r2SCAN meta-GGA run on monoclinic NbTaSi₃As (space group Cm) (remark: without LO-TO splitting) finished: top optical phonon = 389 cm-1
r2SCAN meta-GGA run on rhombohedral Pt-Cu compound Pt₄Cu₃ (space group R3) (remark: without LO-TO splitting) finished: top optical phonon = 198 cm-1
HSE06 hybrid DFT run on tetragonal hafnium tantalum tungsten silicide Hf₄TaW₃Si₄ (space group I-42m) (remark: without LO-TO splitting) finished: top optical phonon = 380 cm-1
MACE-MPA-0 (machine-learned potential) run on tetragonal niobium phosphide Nb₃P₂ (space group P4/mbm) (remark: without LO-TO splitting) finished: top optical phonon = 354 cm-1
r2SCAN meta-GGA run on orthorhombic La-Ni-Al compound La₂Ni₂Al (space group Immm) (remark: without LO-TO splitting) finished: top optical phonon = 270 cm-1
r2SCAN meta-GGA run on In4P2AsSb (space group P3m1) (remark: without LO-TO splitting) finished: top optical phonon = 318 cm-1
MACE-MPA-0 (machine-learned potential) run on monoclinic strontium calcium lead telluride Sr₂CaPbTe₄ (space group P2/m), +0.5% uniaxial strain along [001] (remark: without LO-TO splitting) finished: top optical phonon = 162 cm-1
GGA-PBEsol run on tetragonal beryllium lithium bromide BeLi₂Br₄ (space group I-42m) (remark: without LO-TO splitting) finished: top optical phonon = 491 cm-1
HSE06 hybrid DFT run on cubic Ti-Ni-Zn-In compound TiNiZnIn (space group F-43m) (remark: without LO-TO splitting) finished: top optical phonon = 229 cm-1
r2SCAN meta-GGA run on rhombohedral PbZrCaSrO₆ (space group R3), +1.6% uniaxial strain along [1-100] (remark: without LO-TO splitting) finished: top optical phonon = 705 cm-1
HSE06 hybrid DFT run on Rb4MgP2 (space group R-3m) (remark: without LO-TO splitting) finished: top optical phonon = 473 cm-1
r2SCAN meta-GGA run on tetragonal Zn-Pb-Bi compound ZnPbBi₂ (space group I-42d) (remark: without LO-TO splitting) finished: top optical phonon = 167 cm-1
r2SCAN meta-GGA run on orthorhombic cesium potassium palladium chloride CsKPdCl₄ (space group Pmmm), +3% biaxial strain in the (001) plane, other dimensions held (remark: without LO-TO splitting) finished: top optical phonon = 315 cm-1
HSE06 hybrid DFT run on orthorhombic Sr-Ca-Ga compound SrCa₂Ga₄ (space group Immm), +2.4% biaxial strain in the (001) plane (remark: doubtful: differences from other cells or methods may come from unequal k-meshes, smearings or other settings; without LO-TO splitting) finished: top optical phonon = 199 cm-1
PET-OMat-S (machine-learned potential) run on tetragonal lanthanum manganese silicide LaMn₂Si₂ (space group I4/mmm) (remark: without LO-TO splitting) finished: top optical phonon = 363 cm-1
r2SCAN meta-GGA run on rhombohedral Hg₅S₂SeTe₂ (space group R3m) (remark: without LO-TO splitting) finished: top optical phonon = 260 cm-1